First-principles data

Compound, Space group, Method, Result
Mo12CoSi3, "Pmmm, No. 47", r2SCAN, minimum Mo–Mo interatomic distance 2.42 Å; dNN(Mo–Co) 2.72 Å; dNN(Mo–Si) 2.72 Å
Sc3MnRh4, "R-3m, No. 166", r2SCAN, dNN(Sc–Rh) 2.66 Å; dNN(Mn–Rh) 2.73 Å
ordered Mg0.5Zn2.5Au, "Immm, No. 71", r2SCAN, dNN(Au–Zn) 2.53 Å; dNN(Mg–Au) 2.67 Å
MgMnAlS4, "Imma, No. 74", r2SCAN, dNN(Al–S) 2.39 Å; dNN(Mg–S) 2.41 Å; dNN(Mn–S) 2.42 Å
Rb3UCl7, "Cm, No. 8", r2SCAN+U, dNN(U–Cl) 2.66 Å; dNN(Rb–Cl) 3.18 Å
RbTl2NpF8, I-4m2, r2SCAN, dNN(Np–F) 2.19 Å; dNN(Rb–F) 2.82 Å; dNN(Tl–F) 2.82 Å
MnFe6Ga6, "Immm, No. 71", r2SCAN, minimum Fe–Fe interatomic distance 2.47 Å; dNN(Fe–Ga) 2.52 Å; dNN(Mn–Ga) 2.60 Å
VCr2Ga, "Ama2, No. 40", r2SCAN, dNN(V–Cr) 2.39 Å; minimum Cr–Cr interatomic distance 2.42 Å; dNN(V–Ga) 2.66 Å
BaAg2ZrS4, "I222, No. 23", r2SCAN+rVV10, dNN(Zr–S) 2.42 Å; dNN(Ag–S) 2.45 Å; dNN(Ba–S) 3.28 Å
Ba3CuSi2, "Pnma, No. 62", r2SCAN, dNN(Cu–Si) 2.51 Å; dNN(Ba–Si) 3.26 Å; dNN(Ba–Cu) 3.27 Å
Ca2MgIr2, "C2/c, No. 15", r2SCAN, minimum Ir–Ir interatomic distance 2.51 Å; dNN(Mg–Ir) 2.63 Å; dNN(Ca–Ir) 3.02 Å
LiLa2CrO6, P-1, r2SCAN+U, dNN(Cr–O) 1.66 Å; dNN(Li–O) 1.97 Å; dNN(La–O) 2.34 Å
RbPdH, "Cmcm, No. 63", r2SCAN, dNN(Pd–H) 1.73 Å; dNN(Rb–H) 2.93 Å
Sr3GaAlSn2, "Imm2, No. 44", r2SCAN, dNN(Ga–Al) 2.46 Å; dNN(Al–Sn) 2.72 Å; dNN(Ga–Sn) 2.72 Å; dNN(Sr–Ga) 3.41 Å; dNN(Sr–Al) 3.44 Å
K3Tl3CrBr8, C2/m, r2SCAN+U+rVV10, dNN(Cr–Br) 2.60 Å; dNN(K–Br) 3.20 Å; dNN(Tl–Br) 3.27 Å
C7H6INO4S, P21/c, r2SCAN+rVV10, dNN(N–I) 2.13 Å